Compound & Space group & System & Functional & Calculated bandgap energy [eV] & experiment \\
\hline
orthorhombic Al$_{2}$Se$_{3}$ (dialuminum triselenide) & Imm2, orthorhombic & - & WC & 1.41 & Al2Se3 (defect wurtzite, P63mc): band gap = 3.1 eV (300 K) \\
chalcopyrite CuTlSe$_{2}$ & - & - & DFT-HSE06 & 0.00 & - \\
Sr2CeZrN4 & P2/m & 1 + 1 superlattice & DFT-HSE06 & 1.33 & - \\
BaAu2AlGa & Pmm2 & 1 + 1 superlattice & DFT-PBEsol & 0.00 & - \\
Sr2Ag2Bi2Se3S3 & Pm & 1 + 1 superlattice & DFT-r2SCAN & 1.25 & - \\
orthorhombic NbVC$_{2}$ & Pmmm, orthorhombic & superlattice with 3/3 periodicity & HISS & 0.00 & - \\
Ti2Si & P4/nmm & - & WC & 0.00 & - \\
Mn$_{2}$SSe$_{2}$ & - & atomically thin sheet & DFT-HSE06 & 0.00 & - \\